Within PBE0-D3(BJ)//ωB97X-D3(BJ), the protonolysis reaction TiBr4(g) + CH3SH(g) → Ti(CH3S)Br3(g) + HBr(g) (remark: the same calculation in ωB97M-V missed its lab check on transition metals' reaction enthalpies) is found to have a ΔH_rxn at 298 K of 41.8 kJ/mol.